formula & space group & case & functional & remark & ΔV/V_0 [%] \\
\hline
PtRhW6 & P4/mmm & at 4.5 gigapascals & r²SCAN & - & -1.387 \\
NaLaTi2O6 & P4/mmm & at 10 GPa & r²SCAN & - & -4.534 \\
In4NSb3 & R3m & at 4.5 gigapascals & r²SCAN & - & -7.608 \\
MoReS4 & P-3m1 & at 0.5 gigapascals & r2SCAN+D3(BJ) & - & -1.052 \\
Hg7S2Te5 & R3m & at 0.5 gigapascals & r²SCAN & - & -1.118 \\
AuMo2 & I4/mmm & at 10 gigapascals & r²SCAN & - & -3.739 \\
CdPbS2 & P3m1 & at 0.5 gigapascals & r²SCAN & - & -1.162 \\
PbRu2S6 & P-31m & at 6 gigapascals & r²SCAN & - & -5.354 \\
I2KTl & R-3m & at 2 gigapascals & HSE06 & - & -11.27 \\
AgLaO4Ti & P4/nmm & at 9 gigapascals & HSE06 & - & -5.971 \\
C2H9N11O8 & C2/c & at 1.5 GPa & r2SCAN+D3(BJ) & - & -5.294 \\
Ga5Al3Se5S3 & P3m1 & at 6 GPa & r2SCAN+D3(BJ) & - & -11.46 \\
Ag2IrSc4Zn & R-3m & at 8 gigapascals & r²SCAN & - & -6.511 \\
HfPtSe6Sn & R3 & at 2 gigapascals & HSE06+D3 & - & -7.313 \\
C6H3F5O3Se & P-1 & at 1 gigapascals & r2SCAN+D3(BJ) & doubtful: two programs disagree under rVV10 & -5.448 \\
CuGaOSe & P3m1 & at 7.5 gigapascals & r²SCAN & - & -7.890 \\
chromium titanium aluminum carbide (TiCr2AlC2) & P63/mmc & at 10 gigapascals & PBEsol & - & -4.861 \\
Al3Cu10Ni & P3m1 & at 4 gigapascals & r²SCAN & - & -2.550 \\
Ni2Si3Ti & R3m & at 3 gigapascals & r²SCAN & - & -1.720 \\
HgPbTe3Zn & I4mm & at 1 gigapascals & r²SCAN & - & -2.075 \\
Sc2VPO8 & I-4m2 & at 6 GPa & HSE06 & - & -3.377 \\
MgTe2Zr & P63/mmc & at 2 gigapascals & HSE06 & - & -2.661 \\
Sc3Zr3MnSb2 & P-62m & at 1 GPa & PBEsol & - & -1.155 \\
Ga2N7Sc3Y2 & R3m & at 12 gigapascals & r²SCAN & - & -5.251 \\
GeSe3Ti & R-3 & at 3 gigapascals & r2SCAN+D3(BJ) & - & -6.751 \\
BaI6K2Sn & R3 & at 1 gigapascals & HSE06 & - & -6.327 \\
tungsten diselenide (WSe2) & P-6m2 & at 8 gigapascals & HSE06+D3 & - & -11.54 \\
C2HgN2 & I-42d & at 2 gigapascals & HSE06+D3 & - & -11.82 \\
Ba2PbRuS6 & P4/mmm & at 2 gigapascals & r²SCAN & - & -3.110 \\
S2Se2SnZr & P-4 & at 3 gigapascals & r²SCAN & - & -14.09 \\
Mo7Nb & P4/mmm & at 5 gigapascals & r²SCAN & - & -1.830 \\
CS14 & R-3m & at 2 gigapascals & HSE06+D3 & - & -16.57 \\